DFT results

ZnNi<sub>4</sub>Zr (F-43m, #216)
functional: DFT (r2SCAN)
formation energy: -0.40 eV per atom

Ra3Ba3IrAu (R3)
functional: DFT (r2SCAN)
bulk modulus: 10 GPa